Calculations on Sc6BC in P2/c (2 + 2 superlattice) with DFT-PBEsol yield a density of 3.064 g/cm³, a mean nearest-neighbour (NN) spacing of 2.520 Å, a lattice parameter along the a axis of 8.648 Å, a unit cell dimension b of 6.875 Å, a c of 5.605 Å and a β (conventional cell) of 107.9 degrees.
Calculations on rhombohedral PtRh2Ti4 in R-3m, No. 166 with DFT-r2SCAN yield a density of 8.707 g/cm³, a mean nearest-neighbour (NN) spacing of 2.567 Å, a lattice parameter along the a axis of 4.364 Å, a c of 20.55 Å and a Ti–neighbour distance averaged over the 11 closest atoms of 2.827 Å.
Calculations on orthorhombic Hg2Se2TeZn in Cmc21, No. 36 with DFT-r2SCAN yield a density of 7.163 g/cm³, a mean nearest-neighbour (NN) spacing of 2.559 Å, a lattice parameter along the a axis of 12.90 Å, a unit cell dimension b of 7.545 Å, a c of 7.163 Å and a Te–neighbour distance averaged over the 4 closest atoms of 2.734 Å.
With DFT-PBEsol, we obtain for monoclinic Al2CoPt3 in Cm, No. 8 a density of 14.01 g/cm³, a mean nearest-neighbour (NN) spacing of 2.526 Å, a lattice parameter along the a axis of 11.18 Å, a unit cell dimension b of 2.788 Å, a c of 5.431 Å and a β (conventional cell) of 102.0 degrees.